{"formula": "ZrCuAl2", "sg": "P4/mmm, No. 123", "xc": "DFT (PBEsol)", "remark": "without LO-TO splitting", "highest phonon wavenumber at q = 0 (without LO–TO splitting) [1/cm]": 353}
{"formula": "TiBiS2", "sg": "P-6m2, No. 187", "case": "[11-20]–[0001] shear strain: +3.6%", "xc": "r2SCAN meta-GGA", "wavenumber of the lowest-lying optical phonon at the Brillouin zone centre (negative if imaginary) [1/cm]": 44.88}
{"formula": "CaCd2ZnS4", "sg": "R3m, No. 160", "xc": "SCAN+rVV10", "remark": "doubtful: the cell isn't fully relaxed", "conduction-band effective mass [m0]": 0.19}
{"formula": "Sc6O", "sg": "P-31m", "xc": "HSE06 hybrid DFT", "V/N [Å^3/atom]": 21.1}
{"formula": "MgGeSe3", "sg": "R-3, No. 148", "xc": "DFT (PBEsol)", "theoretical band gap [eV]": 0.00}
{"formula": "Hf2Pt3", "sg": "I4/mmm", "xc": "SCAN+rVV10", "V/N [Å^3/atom]": 16.9}
{"formula": "Ti3VC2N2", "sg": "P4mm, No. 99", "xc": "HSE06 hybrid DFT", "density of states within about 0.2 eV of the Fermi energy [states/eV per atom]": 0.271}
{"formula": "Hf3CO2", "sg": "Immm", "xc": "r2SCAN meta-GGA", "remark": "doubtful", "lattice parameter c [Å]": 10.15, "longest O–X distance (X = first-shell neighbor) [Å]": 2.411}
{"formula": "ordered Cs0.5Rb0.5Br0.75I0.25", "sg": "Cmmm, No. 65", "xc": "PET-OMAD-S (machine-learned potential)", "incompressibility [GPa]": 12}
{"formula": "NiSnF6", "sg": "R-3, No. 148", "case": "-3% [0001] uniaxial strain, lateral dimensions fixed", "xc": "DFT (PBEsol)", "wavenumber of the lowest-lying optical phonon at the Brillouin zone centre (negative if imaginary) [1/cm]": 138.2}
{"formula": "WRuN2", "sg": "P3m1, No. 156", "xc": "DFT (PBEsol)", "incompressibility [GPa]": 293}
{"formula": "Ti6GaSn2", "sg": "P-62m, No. 189", "xc": "r2SCAN meta-GGA", "formation energy [eV atom⁻¹]": -0.38}
{"formula": "KSeS7", "sg": "Cm, No. 8", "xc": "vdW-DF3-opt2", "V/N [Å^3/atom]": 26.6}
{"formula": "ZrTi2Ag", "sg": "P4/mmm", "xc": "vdW-DF-C09", "formation energy [eV atom⁻¹]": 0.00}
{"formula": "Nb2Co", "sg": "I4/mcm, No. 140", "case": "ε_biax = +3% in the (110) plane", "xc": "r2SCAN+rVV10", "V/N [Å^3/atom]": 15.6}
{"formula": "Ta2Ti2MoP5", "sg": "P-6m2, No. 187", "xc": "AM05", "density of states within about 0.2 eV of the Fermi energy [states/eV per atom]": 0.742, "spin polarization near E_F [%]": -6.70, "largest on-site spin moment [Bohr magnetons]": 0.078}
{"formula": "KRhS2", "sg": "R-3m", "xc": "HSE06 hybrid DFT", "calculated density [g/cm³]": 3.677, "mean nearest-neighbour (NN) spacing [Å]": 2.522, "a [Å]": 3.641, "lattice parameter c [Å]": 24.33, "average nearest-neighbor distance at the 2-coordinate K site [Å]": 2.910}
{"formula": "MgMn4Sn", "sg": "F-43m", "xc": "r2SCAN meta-GGA", "wavenumber of the lowest-lying optical phonon at the Brillouin zone centre (negative if imaginary) [1/cm]": 121.7}
{"formula": "Ti3S2Se4", "sg": "P3m1, No. 156", "case": "ε_biax = +1% in the (0001) plane", "xc": "rVV10", "remark": "without LO-TO splitting", "highest phonon wavenumber at q = 0 (without LO–TO splitting) [1/cm]": 329}
{"formula": "SnGeSiO6", "sg": "P312, No. 149", "xc": "rigid-ion Morse (force field)", "remark": "without LO-TO splitting", "highest phonon wavenumber at q = 0 (without LO–TO splitting) [1/cm]": 912}
{"formula": "AgMg2AlTe4", "sg": "I-42m", "case": "at 1.5 GPa", "xc": "DFT (PBEsol)", "V/N [Å^3/atom]": 30.6}
{"formula": "CuIn2", "sg": "Fm-3m, No. 225", "xc": "HSE06 hybrid DFT", "density of states within about 0.2 eV of the Fermi energy [states/eV per atom]": 0.295, "⟨v_F⟩ [10⁵ m/s]": 15.08}
{"formula": "In6AsP3Sb2", "sg": "P1", "xc": "DFT-LDA", "remark": "doubtful: it includes the strain energy of another functional's geometry", "formation energy [eV atom⁻¹]": -0.15}
{"formula": "NiCo2GeSi2", "sg": "P4mm, No. 99", "case": "cell parameters taken from RuCo2GeSi2", "xc": "DFT-LDA", "total magnetic moment per atom [Bohr magnetons per atom]": 0.00}
{"formula": "InAlO3", "sg": "Pm-3m, No. 221", "case": "cell parameters taken from LaAlO3", "xc": "DFT-LDA", "density of states within about 0.2 eV of the Fermi energy [states/eV per atom]": 0.350}
{"formula": "La2Te3", "sg": "R-3c, No. 167", "xc": "HSE06 hybrid DFT", "remark": "doubtful: it includes the strain energy of another functional's geometry", "formation energy [eV atom⁻¹]": -1.78, "measured": "La2Te3 (I-43d): formation enthalpy -187.5 kcal/mol (298 K)"}
{"formula": "YNi3Al2", "sg": "Cmmm, No. 65", "xc": "r2SCAN-L", "theoretical band gap [eV]": 0.00}
{"formula": "Ba2MgO3", "sg": "Immm, No. 71", "xc": "rigid-ion Morse (force field)", "wavenumber of the lowest-lying optical phonon at the Brillouin zone centre (negative if imaginary) [1/cm]": -230.7}
{"formula": "FrAgCu2Se2", "sg": "C2/m, No. 12", "case": "ε_biax = +2% in the (010) plane", "xc": "r2SCAN meta-GGA", "wavenumber of the lowest-lying optical phonon at the Brillouin zone centre (negative if imaginary) [1/cm]": 36.34, "ε_∞ (isotropic average)": 4.650, "directionally averaged long-wavelength refractive index": 2.156}
{"formula": "LiAlC2O6", "sg": "R-3, No. 148", "xc": "r2SCAN meta-GGA", "V/N [Å^3/atom]": 8.6}
{"formula": "In2Ga2AsP2Sb", "sg": "P2", "case": "at 0.5 GPa", "xc": "r2SCAN meta-GGA", "a [Å]": 5.861, "unit-cell parameter b [Å]": 5.917, "lattice parameter c [Å]": 5.874, "calculated density [g/cm³]": 5.116, "mean nearest-neighbour (NN) spacing [Å]": 2.485, "smallest first-neighbour distance of arsenic [Å]": 2.494}
{"formula": "L12 Pt3In", "sg": "Pm-3m", "case": "-0.8% biaxial strain in the (111) plane", "xc": "HISS", "wavenumber of the lowest-lying optical phonon at the Brillouin zone centre (negative if imaginary) [1/cm]": 111.2}